rhombohedral ordered InTe₀.₅Se₀.₅ (R3m, #160), 2D sheet, 1 layer by r²SCAN+D3(BJ) -> m_e* 0.19 mₑ